First-principles data

initially bare cubic TaN(100), then modified (added O: 5.2 per nm²), recoil ejection of N from the surface, N atom 0.81 Å below the topmost atom, with 3 N-Ta bonds to the surface, recoil along the outward surface normal, 0.77 nm² cell, 0 K | r²SCAN molecular dynamics (remark: not checked against measurements; r2SCAN probably overstates the slab's magnetism; a weaker kick sends it skimming sideways, and might free it in the end; from the kinematics of one elastic head-on hit from behind, so not a sputtering threshold) | minimum He ion energy needed to transfer the threshold recoil energy 14.3 eV | minimum Ne ion energy needed to transfer the threshold recoil energy 10.2 eV | minimum Ar ion energy needed to transfer the threshold recoil energy 12.9 eV | minimum Kr ion energy needed to transfer the threshold recoil energy 20.1 eV | minimum Xe ion energy needed to transfer the threshold recoil energy 28.4 eV | electron beam energy at the knock-on threshold 59.6 keV
rearranged form of bare monoclinic HfO2(001), then modified (O replaced by 2 Cl: 0.9 per nm²), recoil ejection of Cl from the surface, kick along the outward normal to the Cl atom, which has 1 Cl-Hf bond to the surface and is outermost, 1.06 nm² cell at 0 K | r²SCAN molecular dynamics (remark: not checked against measurements; the fragment may still share charge with the slab where its flight was stopped; from the kinematics of one elastic head-on hit from behind, so not a sputtering threshold) | minimum He ion energy needed to transfer the threshold recoil energy 17.9 eV | minimum Ne ion energy needed to transfer the threshold recoil energy 7.05 eV | minimum Ar ion energy needed to transfer the threshold recoil energy 6.54 eV | minimum Kr ion energy needed to transfer the threshold recoil energy 7.80 eV | minimum Xe ion energy needed to transfer the threshold recoil energy 9.74 eV | electron beam energy at the knock-on threshold 96.3 keV
initially bare Cu(110), then modified (added Br: 1.4 per nm²), recoil ejection of Br from the surface, kick along the outward normal to the Br atom, which has 2 Br-Cu bonds to the surface and is outermost, 0.72 nm² cell at 0 K | r²SCAN molecular dynamics (remark: this method missed its lab check on differences between elements' cohesive energies; the fragment may still share charge with the slab where its flight was stopped; from the kinematics of one elastic head-on hit from behind, so not a sputtering threshold) | minimum He ion energy needed to transfer the threshold recoil energy 20.5 eV | minimum Ne ion energy needed to transfer the threshold recoil energy 5.78 eV | minimum Ar ion energy needed to transfer the threshold recoil energy 4.19 eV | minimum Kr ion energy needed to transfer the threshold recoil energy 3.72 eV | minimum Xe ion energy needed to transfer the threshold recoil energy 3.96 eV | electron beam energy at the knock-on threshold 121 keV
rearranged form of amorphous InGaZnO4 with OH, then modified (added HF: 5.2 per nm²), recoil ejection of F from the surface, kick along the outward normal to the F atom, which has 1 F-Zn bond to the surface and lies 0.69 Å below the highest atom, 1.16 nm² cell at 0 K | r²SCAN molecular dynamics (remark: not checked against measurements; the fragment may still share charge with the slab where its flight was stopped; a learned potential made the glass; from the kinematics of one elastic head-on hit from behind, so not a sputtering threshold) | minimum He ion energy needed to transfer the threshold recoil energy 10.9 eV | minimum Ne ion energy needed to transfer the threshold recoil energy 6.26 eV | minimum Ar ion energy needed to transfer the threshold recoil energy 7.16 eV | minimum Kr ion energy needed to transfer the threshold recoil energy 10.4 eV | minimum Xe ion energy needed to transfer the threshold recoil energy 14.2 eV | electron beam energy at the knock-on threshold 51.5 keV
O/TiN(100) at a coverage of 16.8 atoms/nm² on the initially bare surface, recoil ejection of O from the surface, O atom 3.24 Å below the topmost atom, with 2 O-Ti bonds to the surface, recoil along the outward surface normal, 0.71 nm² cell, 0 K | r²SCAN molecular dynamics (remark: not checked against measurements; from the kinematics of one elastic head-on hit from behind, so not a sputtering threshold) | minimum He ion energy needed to transfer the threshold recoil energy 15.8 eV | minimum Ne ion energy needed to transfer the threshold recoil energy 10.3 eV | minimum Ar ion energy needed to transfer the threshold recoil energy 12.4 eV | minimum Kr ion energy needed to transfer the threshold recoil energy 18.8 eV | minimum Xe ion energy needed to transfer the threshold recoil energy 26.2 eV | electron beam energy at the knock-on threshold 69.3 keV
initially clean Mo(110) with 1.2 N atoms added per nm², recoil ejection of N from the surface, nitrogen at the very top of the slab, attached through 4 N–Mo bonds, recoiling perpendicularly outward, 0 K, 0.84 nm² cell | r²SCAN molecular dynamics (remark: this method missed its lab check on differences between elements' cohesive energies; from the kinematics of one elastic head-on hit from behind, so not a sputtering threshold) | minimum He ion energy needed to transfer the threshold recoil energy 9.80 eV | minimum Ne ion energy needed to transfer the threshold recoil energy 7.00 eV | minimum Ar ion energy needed to transfer the threshold recoil energy 8.81 eV | minimum Kr ion energy needed to transfer the threshold recoil energy 13.8 eV | minimum Xe ion energy needed to transfer the threshold recoil energy 19.4 eV | electron beam energy at the knock-on threshold 41.6 keV
2D MoS₂ (one layer) with added O at 5.7 nm⁻², recoil ejection of S from the surface, kick along the outward normal to the S atom, which has 2 S-Mo and 1 S-S bonds to the surface and lies 4.55 Å below the highest atom, 1.40 nm² cell at 0 K | r²SCAN molecular dynamics (remark: not checked against measurements; it passes close to another atom; from the kinematics of one elastic head-on hit from behind, so not a sputtering threshold) | minimum He ion energy needed to transfer the threshold recoil energy 16.8 eV | minimum Ne ion energy needed to transfer the threshold recoil energy 6.99 eV | minimum Ar ion energy needed to transfer the threshold recoil energy 6.70 eV | minimum Kr ion energy needed to transfer the threshold recoil energy 8.27 eV | minimum Xe ion energy needed to transfer the threshold recoil energy 10.5 eV | electron beam energy at the knock-on threshold 89.0 keV